Calculated properties

r²SCAN run on a-In-Zn-O (cation ratio In:Zn = 1:2), In atom (bonded to 4 O and 1 H; to 5 O without the defect; 2.03 Å from the defect) at an O vacancy holding two H (charge +2; as one H on metal and a hydroxyl; the missing O was bonded to 2 In and 1 Zn; nearest metals Zn at 1.9 Å, In at 2.0 Å, In at 2.0 Å, In at 3.2 Å and Zn at 3.9 Å) (remark: such values missed their lab check, which had only other elements; a learned potential made the glass) finished: quadrupole coupling C_Q of ¹¹⁵In = -159 MHz, field-gradient asymmetry η = 0.66
r²SCAN+rVV10 on r²SCAN geometries run on Ir (Fm-3m), cleavage through a sheet of interstitial He in the (111) plane, 3.91 He per nm² or 1 per 4 primitive cells of the plane, neutral cell, cut between atomic planes 2.22 Å apart (remark: not checked against measurements) finished: change in the relaxed work of separation per He atom (its segregation energy from the crystal to the new surface, negative if it embrittles) = -6.61 eV, relative change in the relaxed work of separation (from the pure crystal's) = -70.1 %, relaxed work of separation (both faces together) = 1.761 J/m²
r²SCAN run on niobium nitride (NbN) (P-6m2), Pd interstitial migration finished: Bader charge of Pd (in the lowest state) = -0.48 e, magnetic moment of Pd (in the lowest state) = 0 μB, relaxation volume (in the lowest state) = 23.2 Å³, shortest Pd-N distance (in the lowest state) = 1.96 Å, shortest Pd-Nb distance (in the lowest state) = 2.35 Å
PBEsol ΔSCF on r²SCAN+rVV10 geometries run on fluorinated wurtzite ZnO(10-10), with 11.9 F per nm², surface Zn atom (bonded to O and 2 F, and to O of the adsorbate; 0.3 Å below the adsorbate-free surface's top heavy atom) beside intact adsorbed acetylacetone (enol), coverage 0.75 per nm² (remark: its lab check passed, but had no case like this; the surface is metastable, as it has a lower form; at best metastable, as a reacted form is lower; a bond of the surface opens) finished: core-level Zn 2p3/2 binding-energy shift (relative to the substrate's own line) = 0.57 eV
r²SCAN run on a-In-Ga-O (cation ratio In:Ga = 1:5), Ga atom (bonded to 5 O; 3.54 Å from the defect) at an O vacancy (charge +2; the missing O was bonded to 1 In and 2 Ga; nearest metals In at 2.3 Å, Ga at 2.5 Å, Ga at 2.9 Å, Ga at 3.1 Å and Ga at 3.3 Å) (remark: such values missed their lab check; a learned potential made the glass; includes a lasting rearrangement of the glass) finished: quadrupole coupling C_Q of ⁷¹Ga = 7.2 MHz, field-gradient asymmetry η = 0.87
HSE06 ΔSCF on r²SCAN+rVV10 geometries run on adsorbate-free β-Ga2O3(010), surface Ga atom (bonded to 3 O, and to N of the adsorbate; 0.1 Å below the adsorbate-free surface's top heavy atom; one of 2 alike) beside intact adsorbed SiMe2(NMe2)2, coverage 0.73 per nm² (remark: its lab check passed, but had no case like this; the surface is metastable, as it has a lower form; at best metastable, as a reacted form is lower) finished: core-level Ga 2p3/2 binding-energy shift (relative to the substrate's own line) = 0.00 eV
RPBE//rev-vdW-DF2 run on SiH3SiH2SiH2 adsorbed on Si/Ti-terminated Ti5Si3(0001) (remark: the same calculation in rev-vdW-DF2 missed its lab check; the program warned about an electronic state; an adsorbate has partly split; some starts fell apart, so it may be short-lived) finished: formation energy (against SiH4(g) and H2(g)) = -1.61 eV
r²SCAN+rVV10//rev-vdW-DF2 run on reaction Cu(hfac)(vtms)* → Cu(vtms)* + hfac* on Al-terminated θ-CuAl2(001) precovered with 5.5 C2H5 per nm², 1.83 nm² cell, hfac: hexafluoroacetylacetonate, vtms: vinyltrimethylsilane, SiC5H12 (remark: the same calculation in rev-vdW-DF2 missed its lab check on clean surfaces' barriers; the surface itself rearranges; the layer rearranges into a higher form than its reference, and a lower one may exist; no saddle was found on the path; it binds differently on the clean surface) finished: energy of the proposed path's top less that on the clean surface, both relative to the gas = 3.06 eV
HSE06 run on m-ZrO2, As substitutional on O, on the O site with 3 Zr neighbours at a mean 2.09 Å, net spin 1 μB at charge 0 and 0 μB at charge -1 (remark: it has rearranged away from the named sites; one charge is never the lowest (negative U); the host also self-traps holes; such energies were too low in their lab check) finished: vertical emission energy if radiative (hole capture at charge -1) = 2.50 eV, vertical photoionization energy (hole release from charge 0) = 4.30 eV
harmonic transition-state theory on optB88-vdW//rev-vdW-DF2 run on N2O* → NO* + N* on Mo(110) precovered with 8.9 Cl/nm², 1.12 nm² cell (remark: the same calculation in rev-vdW-DF2 missed its lab check on clean surfaces' barriers; the layer rearranges into a higher form than its reference, and a lower one may exist) finished: log10 of the backward rate constant in s⁻¹ (300 °C, per site at unit coverages) = -4.0, log10 of the reaction probability per collision from the gas (300 °C, if the layer doesn't block it) = 0.0
transition-state theory on r²SCAN+rVV10 run on α-cristobalite SiO2(101) with a single-silanol surface concentration of 4.9 × 10¹⁴ cm⁻², reaction La-O-H* + SiH(NMe2)3 → La-O-SiH(NMe2)2* + HNMe2 (next cycle's ligand exchange; following O-H* + LaCp3 → O-La(C5H5)2* + CpH and then O-La(C5H5)2* + H2O → O-La(C5H5)(OH)* + CpH and then O-La(C5H5)(OH)* + H2O → O-La(OH)2* + CpH; the grafted La is bonded to two O and two OH of the surface), 1.63 nm² cell (remark: this method missed its lab check on barriers; a higher saddle may lie on the way; the reference surface relaxed to a lower form; the starting fragment isn't quite the equation's) finished: log10 of the rate constant of crossing the barrier in s⁻¹ (from the adsorbed state, 100 °C) = 5.1, log10 of the rate constant of crossing the barrier in s⁻¹ (from the adsorbed state, 200 °C) = 6.7, log10 of the rate constant of crossing the barrier in s⁻¹ (from the adsorbed state, 300 °C) = 7.7, log10 of the rate constant of crossing the barrier in s⁻¹ (from the adsorbed state, 400 °C) = 8.5
PBE0-D3(BJ)//ωB97X-D3(BJ) run on reactant complex of the gas-phase abstraction Cu(P(CH3)3)(acac) + NH2 → Cu(P(CH2)(CH3)2)(acac) + NH3, doublet; acac: acetylacetonate (remark: not checked against measurements) finished: enthalpy at 298 K relative to the separated reactants = -109.6 kJ/mol